DFT results

Task: estimate the r²SCAN on r²SCAN+rVV10 geometries result for an O atom (in C3H6O; bonded to C, and to Si of the surface) of reacted acetone (inserted into a surface Si-O bond) on amorphous SiO2 with 4.1 F atoms/nm² (adsorbed at a surface density of 0.69 × 10¹⁴ per cm²) (remark: one small patch, and a learned potential made the glass; the surface is metastable, as it has a lower form; other products may be lower).
Answer: ground-state Bader charge of O -1.41 e, Bader charge on O in the core-hole state, including the charge of the hole -0.80 e and Bader electrons gained by the adsorbate upon core-hole creation (overestimates the charge transfer) 0.24

Q: What does r²SCAN give for F on O's site next to Mg on Hf's site in monoclinic HfO2 [P21/c] (charge -1, on the O site with 3 Hf at 2.04 to 2.14 Å)?
A: The q_Bader(O) averaged over 2 atoms 2.2 Å from the defect center is -1.31 e, the Bader charge of one O atom 2.3 Å from the defect center is -1.35 e, the Bader charge of one O atom 2.6 Å from the defect center is -1.38 e, the Bader charge of one O atom 2.7 Å from the defect center is -1.37 e, the Bader charge of one Hf atom 2.8 Å from the defect center is 2.65 e and the Bader charge of one Hf atom 3.1 Å from the defect center is 2.65 e.

Q: What does r²SCAN give for Ti-site Ge in anatase TiO2 [I41/amd] (charge 0, atom: O with 1 Ge at 1.89 Å and 2 Ti at 1.92 to 2.03 Å, 1.9 Å from the defect)?
A: The ground-state Bader charge of O is -1.21 e and the Δq_Bader(O) relative to the pristine bulk is -0.04 e.

Q: What does r²SCAN give for F on O's site next to O on N's site in Si2N2O [Cmc21] (charge 0)?
A: The Bader charge of one O atom 4.3 Å from the defect center is -1.63 e, the Bader charge of one O atom 4.5 Å from the defect center is -1.63 e, the Bader charge of one N atom 4.7 Å from the defect center is -2.31 e and the Bader charge of one N atom 4.9 Å from the defect center is -2.31 e.